4H-SiC in P63mc, interstitial Rh, 4H polytype, charge +1, spin 1, about C3v symmetry, nucleus: Si with 4 C at 1.85 to 1.88 Å, 4.0 Å from the atom with the most spin, mean of 3 alike / PBEsol on HSE06 geometries (remark: the ground state is unsure; the isotropic part lacks core polarization) / ²⁹Si isotropic hf coupling (A_xx + A_yy + A_zz)/3 -26.3 MHz / ²⁹Si dipolar hyperfine coupling T (A∥ = a_iso + 2T) -3.39 MHz
Al(CH3)3 adsorbed on Al/Sc-terminated Al3Sc(111) precovered with 2.5 Me-amd per nm², 2.03 nm² cell, Me-amd: N,N'-dimethylacetamidinate / r²SCAN+rVV10//rev-vdW-DF2 (remark: the same calculation in rev-vdW-DF2 missed its lab check on clean surfaces; the layer rearranges into a higher form than its reference, and a lower one may exist) / surface binding energy of the adsorbate, E_b (negative if bound) -1.08 eV
orthorhombic yttrium fluoride, substitutional Br on the F site (BrF), Wyckoff site 4c, coordinated by 3 Y and 8 F at an average distance of 2.63 Å, chemical potentials set to those of the pure elements / HSE06 (remark: not checked against measurements) / formation energy E_f of the defect with charge -2 for a Fermi level at the top of the valence band 24.23 eV / formation energy E_f of the defect with charge -3 for a Fermi level at the top of the valence band 33.72 eV / formation energy E_f of the defect with charge -4 for a Fermi level at the top of the valence band 43.46 eV
wurtzite-type AlN with lithium substituted on 2.08% and titanium on 4.17% of the cation sites, zero stress, one Al45Ti2LiN48 SQS supercell, best unconstrained minimum-energy path found for switching 48 f.u. / r²SCAN+rVV10 (remark: not checked against measurements) / ferroelectric switching energy barrier 83.5 meV per formula unit
amorphous oxide of Ga and Zn in the atomic ratio 5:1, O atom (bonded to 3 Ga at 1.83 to 1.93 Å), pristine, quenched model 4 / LAK on r²SCAN geometries (remark: such values missed their lab check; a learned potential made the glass) / ¹⁷O quadrupole coupling constant (C_Q) 4.14 MHz
amorphous oxide of In and Zn in the atomic ratio 1:5, Zn atom (bonded to 5 O; to 4 O without the defect; 2.41 Å from the defect) at interstitial H (charge +1; as a hydroxyl; nearest metals Zn at 2.4 Å, Zn at 2.4 Å, Zn at 2.5 Å, Zn at 2.8 Å and Zn at 2.8 Å) / r²SCAN (remark: not checked against measurements; a learned potential made the glass; without the cell's charged background, about 0.2 eV higher per unit of positive charge; with the core hole its sign may differ) / initial-state Zn 1s core-level binding energy shift relative to the Zn average in the defect-free film -0.06 eV / initial-state ΔBE(Zn 1s) vs. the same atom without the defect 0.34 eV
gas-phase dissociative electron attachment e⁻ + Cu(nacnac)(PF3) → Cu(PF3) + nacnac⁻, nacnac: N,N'-dimethyl-2,4-pentanediiminato / B2GP-PLYP-D3(BJ)//ωB97X-D3(BJ) (remark: not checked against measurements) / thermodynamic threshold (T = 0 K) 3.10 eV
C_O+H near the a-SiO2/a-InGaZnO4 interface (model 2), 1.9 Å into the a-InGaZnO4 from interface 1 / r²SCAN (remark: one site in one model; includes a wider rearrangement of the stack; an unsure charge correction; the passivant doesn't stay bonded at the defect; binding against interstitial H probably comes from the glass's unlike sites, not an attraction; its depth differs with its charge; not checked against measurements) / E_b(H) referenced to H interstitial 5.0 Å inside a-InGaZnO4, bound > 0, E_F = midgap of a-InGaZnO4 0.23 eV